Calculated properties

TiFe4Au [F-43m] by DFT (r2SCAN) (remark: doubtful) -> DOS within ~0.4 eV of E_F 0.687 states/eV per atom, spin polarisation near the Fermi level -50.19 %, frequency of the highest optical mode at Γ in the computed cell 406.6 cm⁻¹, highest spin magnetic moment among all atomic sites 2.699 μB
Sr2IrRuFe2Ge4 [C222, No. 21] by BEEF-vdW -> DOS within ~0.4 eV of E_F 0.740 states/eV per atom, spin polarisation near the Fermi level -43.02 %, highest spin magnetic moment among all atomic sites 1.696 μB, enthalpy of mixing ΔH_mix from the I-4m2 end members SrRuFeGe2 and SrIrFeGe2 1.817 meV per atom
Ti2WC2Si [P3m1, No. 156] by r2SCAN+SOC -> DOS within ~0.4 eV of E_F 0.378 states/eV per atom
Pd3CuAg2 [P-3m1, No. 164] by hybrid DFT (HSE06) -> DOS within ~0.4 eV of E_F 0.293 states/eV per atom, modulus of rigidity (Hill average) 31.35 GPa, isotropic Young's modulus in the Voigt–Reuss–Hill (VRH) scheme 86.98 GPa, frequency of the highest optical mode at Γ in the computed cell 197.4 cm⁻¹, enthalpy of mixing ΔH_mix from the Pm-3m end members PdCu and PdAg 34.86 meV per atom, ν_H 0.387
Ag10PtAu [Fmmm, No. 69] by r2SCAN+SOC -> DOS within ~0.4 eV of E_F 0.271 states/eV per atom
ZrSSe [Pmn2_1, No. 31], on the lattice of TiSSe by r2SCAN+rVV10 -> DOS within ~0.4 eV of E_F 0.130 states/eV per atom
Ag3Au3O4 [R-3m, No. 166] by hybrid DFT (HSE06) -> DOS within ~0.4 eV of E_F 0.398 states/eV per atom, frequency of the highest optical mode at Γ in the computed cell 630.8 cm⁻¹, enthalpy of mixing ΔH_mix from the R-3m end members Au3O2 and Ag3O2 -1.640 meV per atom
Ta3TiV2C6 [P4mm, No. 99] by r2SCAN+SOC -> DOS within ~0.4 eV of E_F 0.433 states/eV per atom
Ti3Ta3Al2C4 [P-3m1, No. 164] by hybrid DFT (HSE06) -> DOS within ~0.4 eV of E_F 0.244 states/eV per atom
MnFePtNi3 [P4mm, No. 99] by BEEF-vdW -> DOS within ~0.4 eV of E_F 1.138 states/eV per atom, spin polarisation near the Fermi level -29.46 %, highest spin magnetic moment among all atomic sites 3.374 μB
Rb2FeIr3As4 [C222, No. 21] by DFT (r2SCAN) -> DOS within ~0.4 eV of E_F 0.235 states/eV per atom, frequency of the highest optical mode at Γ in the computed cell 292.1 cm⁻¹
ScCoIr2B2 [Cccm, No. 66] by HSE03 -> DOS within ~0.4 eV of E_F 0.279 states/eV per atom
TaNb2Pd6Al3 [Cmmm, No. 65] by SCAN -> DOS within ~0.4 eV of E_F 0.574 states/eV per atom
Y6Cu2AlIn3 [I4mm, No. 107] by DFT (r2SCAN) -> DOS within ~0.4 eV of E_F 0.604 states/eV per atom
MnAl2 [P4/mmm, No. 123] by DFT (PBEsol) -> DOS within ~0.4 eV of E_F 0.644 states/eV per atom, spin polarisation near the Fermi level 1.69 %, highest spin magnetic moment among all atomic sites 1.347 μB
HfZrV10 [C2/m, No. 12], -1.6% biaxial strain in the (001) plane by DFT (r2SCAN) -> DOS within ~0.4 eV of E_F 1.564 states/eV per atom, E_strain 3.349 meV per atom, mean in-plane stress σ_∥ (positive = tensile) -2.125 GPa
TaV5Pd4 [Cmmm] by rev-vdW-DF2 -> DOS within ~0.4 eV of E_F 0.970 states/eV per atom
Nb5VMo2 [C2, No. 5] by hybrid DFT (HSE06) -> DOS within ~0.4 eV of E_F 0.783 states/eV per atom, frequency of the highest optical mode at Γ in the computed cell 249.8 cm⁻¹, enthalpy of mixing ΔH_mix from the Immm end members V3Mo and Nb3Mo 26.48 meV per atom
TiTa2Ge6 [C222, No. 21] by DFT-LDA -> DOS within ~0.4 eV of E_F 0.320 states/eV per atom
Nb2Mo2Se5Te3 [P3m1, No. 156] by r2SCAN+rVV10+SOC -> DOS within ~0.4 eV of E_F 0.290 states/eV per atom, highest spin magnetic moment among all atomic sites 0.529 μB, maximum absolute local orbital moment 0.013 μB
CrNb2CN2 [Immm] by DFT (PBEsol) -> DOS within ~0.4 eV of E_F 0.473 states/eV per atom, modulus of rigidity (Hill average) 162.9 GPa, isotropic Young's modulus in the Voigt–Reuss–Hill (VRH) scheme 411.9 GPa, highest spin magnetic moment among all atomic sites 1.956 μB, ν_H 0.264, polycrystalline longitudinal sound velocity 8.157 km/s
Ta4CO3 [Pm-3m, No. 221] by hybrid DFT (HSE06) -> DOS within ~0.4 eV of E_F 0.426 states/eV per atom
SnSi3 [P3m1, No. 156] by r2SCAN+rVV10 -> DOS within ~0.4 eV of E_F 0.094 states/eV per atom
Hf3Rh6Zn2Ga [Immm, No. 71] by DFT-LDA -> DOS within ~0.4 eV of E_F 0.471 states/eV per atom
Co2VSi3 [P-4m2, No. 115] by DFT (r2SCAN) -> DOS within ~0.4 eV of E_F 0.431 states/eV per atom
Sr2Ir2Zn3Cd [Pm] by DFT (r2SCAN) -> DOS within ~0.4 eV of E_F 0.458 states/eV per atom, frequency of the highest optical mode at Γ in the computed cell 233.8 cm⁻¹, enthalpy of mixing ΔH_mix from the R3m end members SrIrZn2 and SrIrCd2 32.20 meV per atom
AlNb2Mo2W [Cm, No. 8] by HSEsol -> DOS within ~0.4 eV of E_F 0.579 states/eV per atom, enthalpy of mixing ΔH_mix from the Cmmm end members AlNb2Mo3 and AlNb2W3 5.189 meV per atom
TaPd2Al [P4/mmm, No. 123] by DFT (PBEsol) -> DOS within ~0.4 eV of E_F 0.596 states/eV per atom, frequency of the highest optical mode at Γ in the computed cell 337.3 cm⁻¹
LaZnGa [Imm2, No. 44] by N12 -> DOS within ~0.4 eV of E_F 0.631 states/eV per atom
NiRh3Al8 [Pm-3m, No. 221] by DFT (PBEsol) -> DOS within ~0.4 eV of E_F 0.453 states/eV per atom
ZrTiN2 [C2/m, No. 12] by HISS -> DOS within ~0.4 eV of E_F 0.305 states/eV per atom
BaAg2GeSi [Fmm2, No. 42] by r2SCAN+rVV10 -> DOS within ~0.4 eV of E_F 0.357 states/eV per atom